Computed values

With rVV10, we obtain for monoclinic PdGeS2Se in C2/m, No. 12 a ΔHf of -0.39 eV per atom.
Calculations on rhombohedral Sc2GaAl2N5 in R3m, No. 160 with r2SCAN+D3(BJ) yield a ΔHf of -1.49 eV per atom.
Calculations on tetragonal CoRh2Au in I-4m2, No. 119 with r²SCAN yield a ΔHf of 0.14 eV per atom.
Calculations on orthorhombic V3PtB4 in Pmmm, No. 47 with r²SCAN yield a ΔHf of -0.74 eV per atom.
With r2SCAN+SOC, we obtain for monoclinic CsInSe2 in C2/c, No. 15 a ΔHf of -1.12 eV per atom.
With LAK, we obtain for orthorhombic ordered Mg0.5Hg0.5Se in Pmn21, No. 31 (remark: doubtful: it includes the strain energy of another functional's geometry) a ΔHf of -0.64 eV per atom.
With r2SCAN+D4, we obtain for orthorhombic CdHg3STe3 in Amm2, No. 38 a ΔHf of -0.28 eV per atom.
Calculations on tetragonal MgTiCu2 in P4/mmm, No. 123 with SCAN (remark: doubtful: it includes the strain energy of another functional's geometry) yield a ΔHf of -0.16 eV per atom.
With r2SCAN+D3(BJ), we obtain for hexagonal La3CuSiSe7 in P63, No. 173 a ΔHf of -1.71 eV per atom.
Calculations on hexagonal Ta4SnC2As in P-6m2, No. 187 with SOGGA yield a ΔHf of -0.57 eV per atom.
With rVV10, we obtain for monoclinic PtNiS4 in P2/m, No. 10 a ΔHf of -0.41 eV per atom.
With LDA, we obtain for La2Zn3Hg3Si2 in C2 (remark: doubtful: it includes the strain energy of another functional's geometry) a ΔHf of -0.43 eV per atom.
With r²SCAN, we obtain for hexagonal ScRu6P4 in P-6m2, No. 187 a ΔHf of -0.80 eV per atom.
With HSE06, we obtain for orthorhombic NiCu in Amm2, No. 38 (remark: doubtful) a ΔHf of 0.00 eV per atom.
With HSE06, we obtain for orthorhombic Sc2Ru3Al in Cmmm, No. 65 a ΔHf of -0.73 eV per atom.
Calculations on cubic Ca6SiGeO2 in Fm-3m, No. 225 with PBEsol yield a ΔHf of -1.59 eV per atom.